DFT results

## monoclinic Hf3Nb3CN5 (P2/m)
PET-MAD-S 1.6 (machine-learned potential) results
heat of formation: -1.45 eV per atom

## cubic AuAgIn (F-43m)
RPBE results
heat of formation: -0.10 eV per atom

## HfNb2CN2 (P3m1)
GGA-PBE results
remark: doubtful: it includes the strain energy of another functional's geometry
heat of formation: -1.13 eV per atom

## hexagonal HfTiMn3Fe (P63/mmc)
GGA-PBE results
heat of formation: -0.24 eV per atom

## tetragonal ordered PbHf0.5Ti0.5O3 (I4mm)
MACE-MPA-0 (machine-learned potential) results
heat of formation: -2.59 eV per atom

## rhombohedral Y2Ni3PCl (R3m)
MACE-MPA-0 (machine-learned potential) results
remark: doubtful: it relaxed to a cell whose proportions differ from the given one's by over 8%
heat of formation: -0.67 eV per atom

## trigonal La2AuAlSe5 (P3m1)
rev-vdW-DF2 results
heat of formation: -1.12 eV per atom

## cubic Rb2YAuCl6 (Fm-3m)
PET-MAD-S 1.6 (machine-learned potential) results
heat of formation: -1.97 eV per atom

## orthorhombic ordered Hf0.5Ti0.5C (Cmmm)
GGA-PBEsol results
heat of formation: -0.07 eV per atom

## trigonal In6SbAs5 (P3m1)
r2SCAN meta-GGA results
heat of formation: -0.35 eV per atom

## orthorhombic ordered SrZr0.5Ti0.5O3 (Pmm2)
GGA-PBE results
remark: doubtful: it includes the strain energy of another functional's geometry
heat of formation: -3.17 eV per atom

## rhombohedral WSSe (R3m)
r2SCAN+rVV10 results
remark: doubtful: it includes the strain energy of another functional's geometry
heat of formation: -0.77 eV per atom